When the recoil ejection of Cl from the surface of initially bare MgO(100), with O replaced by 2 Cl at 0.7 per nm² (outermost Cl atom with 2 Cl-Mg bonds to the surface, 5.393 eV recoil along the outward surface normal, 1.41 nm² cell, 0 K, single trajectory) is calculated with r2SCAN molecular dynamics, the backward pull on the Cl atom 9.72 fs into the trajectory is 1.24 eV/Å, the backward pull on the Cl atom 20.41 fs into the trajectory is 1.17 eV/Å, the backward pull on the Cl atom 29.93 fs into the trajectory is 0.88 eV/Å and the backward pull on the Cl atom 42.03 fs into the trajectory is 0.59 eV/Å.